Computed values

At the r²SCAN+rVV10 shifted to the HSE06 gap level, CsRbPdSe$_2$ (space group Imm2, No. 44) shows a refractive index at long wavelengths of 2.38, an electronic permittivity of 5.68, a refractive index at 589 nm of 2.66, a birefringence at long wavelengths of 0.672, a birefringence at 589 nm of 1.037 and an onset of direct absorption at 1 per μm of 2.56 eV.